Computed values

Within r2SCAN, Sr4SO3 (P-43m) is found to have an average volume per atom of 24.9 Å³ per atom.